Computed values

HSE06 on r2SCAN geometries gives 4H-SiC:O (P63mc, 1.56% of Si sites, [O] = 7.6×10²⁰ cm⁻³) (ordered neutral dopant array, h-type site with 4 carbon neighbours, undoped r2SCAN cell, mirror (m) site symmetry, no spin-orbit coupling) (remark: not checked against measurements; another form is close in energy, and other methods may prefer it) a computed average majority-spin in-gap impurity band energy relative to the VBM of 0.33 eV, a computed lower edge of the majority-spin in-gap impurity band relative to the VBM of 0.23 eV, a computed upper edge of the majority-spin impurity band in the gap, measured from the valence band maximum of 0.48 eV, a majority-spin in-gap impurity band (IB) filling factor of 100 %, a weight of the majority-spin in-gap impurity states on the O site of 19 % and a total projected weight on O's neighbors of the in-gap impurity states in the majority spin channel of 43 %.

r2SCAN on r2SCAN+rVV10 geometries predicts that 2H-MoTe2:F (P63/mmc, 6.25% Te-site substitution, [F] = 1.6×10²¹ cm⁻³) (bulk layered, fixed cell of the undoped crystal (r2SCAN+rVV10), periodic neutral dopants, 3m site, SOC excluded) (remark: not checked against measurements; another form is close in energy, and other methods may prefer it) has a computed average majority-spin in-gap impurity band energy relative to the VBM of 0.52 eV, a computed lower edge of the majority-spin in-gap impurity band relative to the VBM of 0.09 eV, a computed upper edge of the majority-spin impurity band in the gap, measured from the valence band maximum of 0.97 eV, a majority-spin in-gap impurity band (IB) filling factor of 42 %, a weight of the majority-spin in-gap impurity states on the F site of 1 % and a total projected weight on F's neighbors of the in-gap impurity states in the majority spin channel of 70 %.

TASK on r2SCAN+rVV10 geometries gives F-doped 2H-MoTe2 (P63/mmc) with 2.08% of Te sites substituted (5.4×10²⁰ cm⁻³) (bulk van der Waals crystal, ordered neutral dopants, lattice fixed at undoped-host r2SCAN+rVV10 values, m (Cs) site, without spin-orbit coupling) (remark: not checked against measurements; another form is close in energy, and other methods may prefer it) a computed average majority-spin in-gap impurity band energy relative to the VBM of 0.26 eV, a computed lower edge of the majority-spin in-gap impurity band relative to the VBM of 0.25 eV, a computed upper edge of the majority-spin impurity band in the gap, measured from the valence band maximum of 0.29 eV, a majority-spin in-gap impurity band (IB) filling factor of 100 %, a weight of the majority-spin in-gap impurity states on the F site of 4 % and a total projected weight on F's neighbors of the in-gap impurity states in the majority spin channel of 53 %.

LAK on r2SCAN geometries gives cubic BN (F-43m) with Cd on 1.56% of the B sites (1.3×10²¹ cm⁻³) (periodic array of neutral dopants, at the undoped r2SCAN lattice, no spin-orbit coupling) (remark: not checked against measurements; the valence band edge is ill-defined) a computed average majority-spin in-gap impurity band energy relative to the VBM of 0.47 eV, a computed lower edge of the majority-spin in-gap impurity band relative to the VBM of 0.38 eV, a computed upper edge of the majority-spin impurity band in the gap, measured from the valence band maximum of 0.58 eV, a majority-spin in-gap impurity band (IB) filling factor of 100 %, a weight of the majority-spin in-gap impurity states on the Cd site of 19 % and a total projected weight on Cd's neighbors of the in-gap impurity states in the majority spin channel of 41 %.

HSE06 on r2SCAN+rVV10 geometries gives bromine-doped γ-InSe, R3m, with Br substituting for 6.25% of the Se atoms (1.1×10²¹ /cm³) (layered bulk crystal, neutral dopants repeated periodically, site touching 3 In in the upper half of its layer along z, lattice constants of the undoped crystal (r2SCAN+rVV10), site symmetry 3m, SOC excluded) (remark: not checked against measurements; another form is close in energy, and other methods may prefer it; its carriers are neither clearly free nor bound) a computed average majority-spin in-gap impurity band energy relative to the VBM of 1.18 eV, a computed lower edge of the majority-spin in-gap impurity band relative to the VBM of 0.65 eV, a computed upper edge of the majority-spin impurity band in the gap, measured from the valence band maximum of 1.40 eV, a majority-spin in-gap impurity band (IB) filling factor of 90 %, a weight of the majority-spin in-gap impurity states on the Br site of 11 % and a total projected weight on Br's neighbors of the in-gap impurity states in the majority spin channel of 37 %.